First-principles data

boron impurity occupying silicon site 2 in plane 3, surrounded by 4 Si, at an amorphous Ti0.50Si0.50 contact on silicon (sample 10); a tunnelling model on HSE06 + spin-orbit coupling; log10(contact resistivity in ohm-cm²): -9.05
tin impurity occupying silicon site 1 in plane 4, surrounded by 4 Si, at an amorphous Zr0.50Si0.50 contact on silicon (sample 2); a tunnelling model on HSE06 + spin-orbit coupling; log10(contact resistivity in ohm-cm²): -9.01
P-doped a-Ti0.62(Si,Ge)0.38/Si0.5Ge0.5 contact sample 2 (dopant on Si site 1, plane 2, coordination: 2 Ge + 2 Si); a tunnelling model on HSE06 + spin-orbit coupling; log10(contact resistivity in ohm-cm²): -9.09
B_Ge in the film at the a-Ti0.50(Si,Ge)0.50/Si0.5Ge0.5 interface (wide sample 6, site 24, coordinated by 7 Ti); a tunnelling model on HSE06 + spin-orbit coupling; log10(contact resistivity in ohm-cm²): -8.88
sulfur impurity occupying silicon site 2 in plane 3, surrounded by 4 Si, at an amorphous Ti0.50Si0.50 contact on silicon (sample 21); a tunnelling model on HSE06 + spin-orbit coupling; log10(contact resistivity in ohm-cm²): -9.40
arsenic impurity occupying germanium site 1 in plane 3, surrounded by 4 Ge, at an amorphous Ti0.50Ge0.50 contact on germanium (sample 2); a tunnelling model on HSE06 + spin-orbit coupling; log10(contact resistivity in ohm-cm²): -9.42
P-doped a-Ni0.50(Si,Ge)0.50/Si0.5Ge0.5 contact sample 4 (dopant on Si site 1, plane 2, coordination: 3 Ge + 1 Si); a tunnelling model on HSE06 + spin-orbit coupling; log10(contact resistivity in ohm-cm²): -9.03
B dopant occupying Si site 3 in plane 1 of an amorphous Ni0.50Si0.50 contact to Si (2 Ni and 3 Si nearest neighbors, sample 4); a tunnelling model on HSE06 + spin-orbit coupling; log10(contact resistivity in ohm-cm²): -9.25
phosphorus impurity occupying silicon site 1 in plane 5, surrounded by 4 Si, at an amorphous Ti0.33Si0.67 contact on silicon (sample 1); a tunnelling model on r2SCAN (VASP, relaxed, k points: 4); log10(contact resistivity in ohm-cm²): -9.54
Al for Ge in plane 5 (site 3, with 1 Ge and 3 Si as neighbours) at a contact of amorphous Ti0.50(Si,Ge)0.50 on Si0.5Ge0.5, sample 4; a tunnelling model on HSE06 + spin-orbit coupling; log10(contact resistivity in ohm-cm²): -9.37
substitutional Se on Ge site 3 of plane 4, with 1 Ge and 3 Si nearest neighbors, in sample 4 of an amorphous Ti0.33(Si,Ge)0.67 contact to Si0.5Ge0.5; a tunnelling model on HSE06 + spin-orbit coupling; log10(contact resistivity in ohm-cm²): -9.36
boron impurity in a cavity of the amorphous Hf0.50Si0.50 overlayer at its contact with the silicon substrate (site 2, neighbouring 3 Hf and 5 Si, sample 3); a tunnelling model on HSE06 + spin-orbit coupling; log10(contact resistivity in ohm-cm²): -8.21